Within hybrid DFT (HSE06), TlCu2InSe4 [I-4] is found to have a calculated least direct gap of 0.18 eV.

CaC2O4F2 [Fdd2] was studied in DFT-PBE, where its formation energy equals -2.1 eV per atom.

SrMg2CrN4 [I-42m] was studied in DFT (r2SCAN), where its formation energy equals -0.9 eV per atom.

CsNaZrO3 [Cmcm] was studied in r²SCAN+rVV10, where its net magnetic moment equals 0.0 μB per atom.

Within DFT (r2SCAN), SmPd6In [P4/mmm] is found to have a density of 11.12 g/cm³, an energy above competing phases of 19 meV/atom and a states at Fermi level of 0.53 per eV per atom.

Within r²SCAN+U, Ca5Mn4O10 [C2] is found to have a largest atomic moment of 4.23 μB, a magnetisation of 0.00 T and a lead of parallel spins over the best other order of -22.7 meV per magnetic atom.

Within hybrid DFT (HSE06), MgIn2F4 [I4/mmm] is found to have a calculated band gap of 3.4 eV.

Within r²SCAN+U, ZnCoF5 [C2/c] is found to have a net magnetic moment of 0.0 μB per atom.

Within a learned potential, in random cells that it relaxed and DFT didn't, NaLi2GaP2 [I-42d] (pair: Li Na) is found to have an ordering energy by a learned potential of 13 meV per atom.

Within r²SCAN+rVV10, RbBe2CN3 [C2] is found to have a shear modulus of 40 GPa and a Young's modulus of 103 GPa.

Within r²SCAN+rVV10, Li2Mn3Te4 [I-42m] is found to have a density of 4.46 g/cm³, an energy above competing phases of 15 meV/atom and a cohesive energy of 3.38 eV/atom.

Ba2La2As3 [I2_13] was studied in DFT (r2SCAN), where its largest atomic moment equals 0.16 μB, its magnetisation equals 0.04 T, its size of the spin polarisation at Fermi level equals 61 % and its lead of parallel spins over the best other order equals 9 meV per magnetic atom.

Within r²SCAN+rVV10, K2ZnSi5S12 [P1] is found to have a formation energy of -1.0 eV per atom.

CoV2O6 [I4/mmm] was studied in r²SCAN+U, where its energy above competing phases equals 39 meV/atom.

Within r²SCANh, MoO3-II is found to have a net magnetic moment of 0.0 μB per atom.

When TeO2 (P41212) is measured, the density is 6 g/cm³ (paratellurite, 293 K) and the cohesive energy is 241.8 kcal/mol. α-TeO2 [P41212] was studied in r²SCAN+rVV10, where its density equals 6.06 g/cm³, its energy above competing phases equals -64 meV/atom and its cohesive energy equals 3.85 eV/atom.